DFT results

formula	space group	method	E<sub>f</sub> [eV/atom]
In<sub>2</sub>SeS	R3m	SevenNet-0+D3(BJ) (machine-learned potential)	-0.5